| crystal | case | method | remark | ETS − E(separated reactants) [eV] | energy barrier with respect to the adsorbed state [eV] | increase in TS energy caused by the inhibitor, relative to the uninhibited surface, each at its best site [eV] | ΔEr for forming the adsorbed products from the non-interacting reactants [eV] | reaction energy to the fully separated products, referenced to the separated reactants [eV] |
|---|---|---|---|---|---|---|---|---|
| SiOCH, modeled as methylated amorphous SiO2 with 2.8 Si-CH3 and 1.4 OH per nm² | reaction O-H* + Ru(EtCp)2 → O-Ru(EtCp)* + EtCpH (Ru(EtCp)2 = bis(ethylcyclopentadienyl)ruthenium) at a full inhibitor layer of 1,3-diisopropylimidazol-2-ylidene (bound by IiPr + H* → C9H17N2*; 0.7 per nm²), A = 1.45 nm² per cell | optB88-vdW//r2SCAN+rVV10 | not checked against measurements; one patch of a glass that a learned potential made; the slab may have a lower form | 1.68 | 2.75 | 0.87 | 0.93 | 2.39 |